Simulation summary

Lu-Ir-Ga compound Lu3Ir3Ga8 (Immm, no. 71) by r²SCAN -> ε″ (interband, 3 eV) 18, ε″ (interband, 5 eV) 9.5
Sr2RhIr3Sn4 (P-4m2) by r²SCAN -> NN Ir–Sn separation 2.64 angstrom, NN Rh–Sn separation 2.64 angstrom, NN Sr–Sn separation 3.45 angstrom
ScTe (scandium monotelluride) (P63/mmc, no. 194) by r²SCAN -> shear modulus of elasticity 34.2 GPa, elastic modulus 87.9 GPa, ν 0.29, mass per unit volume 5.64 g cm⁻³, inverse volume compressibility 68.3 GPa, elastic anisotropy index Aᵁ 1.2 [expt.: ScTe (hexagonal, P63/mmc): density 5.65 g/cm³ (298 K)]
Sc-Hf-Cu compound Sc3HfCu4 (R-3m, no. 166) by r²SCAN -> Sc 3d contribution to N(E_F) in states per eV per Sc atom 0.76, Hf 5d contribution to N(E_F) in states per eV per Hf atom 1.19, Cu 3d contribution to N(E_F) in states per eV per Cu atom 0.12
barium ruthenium oxide BaRu2O8 (C2/m, no. 12) by HSE -> size of the largest magnetic moment inside any ruthenium atomic sphere 0.38 μB, size of the largest magnetic moment inside any oxygen atomic sphere 0.11 μB
SrAg6Ga2 (P4/mmm) by r²SCAN -> average Bader charge of Sr 1.40 e, average Bader charge of Ag -0.18 e, average Bader charge of Ga -0.15 e
La-Mg-Co compound La2MgCo2 (Immm, no. 71) by r²SCAN -> La 5d orbital occupancy per atom 2.6, occupied La 5d band center relative to the Fermi level -1.76 eV, La 4f orbital occupancy per atom 0.2, occupied La 4f band center relative to the Fermi level -1.22 eV, Co 3d orbital occupancy per atom 7.9, occupied Co 3d band center relative to the Fermi level -1.83 eV
V-Mo-Al compound V4MoAl (P4/mmm, no. 123) by r²SCAN -> V 3d orbital occupancy per atom 3.9, occupied V 3d band center relative to the Fermi level -1.68 eV, Mo 4d orbital occupancy per atom 5.4, occupied Mo 4d band center relative to the Fermi level -2.26 eV, Al 3p orbital occupancy per atom 2.5, occupied Al 3p band center relative to the Fermi level -3.00 eV
Sc4GeTe2Se (P2/m, no. 10) by r²SCAN -> bare Drude plasma energy 3.31 eV, smallest principal Drude plasma energy ħω_p 2.49 eV, position of the lowest plasmon resonance 17.05 eV, solar absorptance α_s (opaque) 60 %, light transmittance τ_v of a 10 nm layer 42 %, hyperbolic window width 0.22 eV
AgGaI2Br2 (P1, no. 1) by r2SCAN+rVV10 -> Ag 4d orbital occupancy per atom 9.9, occupied Ag 4d band center relative to the valence band maximum -2.27 eV, Ga 4s orbital occupancy per atom 1.0, occupied Ga 4s band center relative to the valence band maximum -7.18 eV, Ga 4p orbital occupancy per atom 1.7, I 5p orbital occupancy per atom 5.2
strontium platinum gold nitride Sr2PtAuN (P4/mmm, no. 123) by r²SCAN -> average volume of strontium atoms by Bader partitioning 18.4 Å³, average volume of platinum atoms by Bader partitioning 26.6 Å³, average volume of gold atoms by Bader partitioning 35.2 Å³, average volume of nitrogen atoms by Bader partitioning 12.7 Å³
CaHfO3 (calcium hafnate) (P4mm, no. 99) by r²SCAN -> K_0 142 GPa